Compound  Symmetry  System  Functional  Remark  Result
AgCr4AlS8  F-43m  neutral aluminum-on-chromium antisite, 28-atom supercell  HSE06  not the ground state  theoretical maximum gap around the Fermi energy 1.834 eV; theoretical electronic gap between occupied and empty levels 1.834 eV; net magnetic moment of the simulation cell (spin only) 21 μB; maximum spin magnetic moment on a single atom 3.093 μB
ZrPd3Ge2  Pmc21  Bi substituting for Ge (next to 8 Pd and 1 Zr), 1 in 8  rMS-RPBEl  doubtful: it includes the strain energy of another functional's geometry  substitutional energy 1.02 eV